First-principles data

crystal & symmetry & functional & result \\
\hline
antiperovskite Ca3SbN & - & SevenNet-l3i5 (machine-learned potential) & G_H 36.87 GPa; E_Hill 89.71 GPa; elastic stiffness coefficient c11 100.3 GPa; elastic stiffness coefficient c12 28.96 GPa; elastic stiffness coefficient c44 37.68 GPa \\
SrCuN & P63/mmc & vdW-DF2 & G_H 29.18 GPa; E_Hill 77.49 GPa; elastic stiffness coefficient c11 119.0 GPa; elastic stiffness coefficient c12 86.96 GPa; elastic stiffness coefficient c13 32.47 GPa; elastic stiffness coefficient c33 137.5 GPa \\
wurtzite CuH & - & DFT-PBEsol & G_H 34.60 GPa; E_Hill 95.16 GPa; elastic stiffness coefficient c44 37.28 GPa; Poisson's ratio (Voigt–Reuss–Hill average) 0.375; longitudinal wave velocity of the polycrystalline aggregate 4.991 km/s \\
Fe2 Ni1 Pt1 & P2/m & PET-OMat-S (machine-learned potential) & G_H 82.75 GPa; E_Hill 212.6 GPa; Poisson's ratio (Voigt–Reuss–Hill average) 0.285; longitudinal wave velocity of the polycrystalline aggregate 4.800 km/s; transverse acoustic velocity v_T in polycrystalline form 2.633 km/s; Debye temperature from elastic constants 374.5 K \\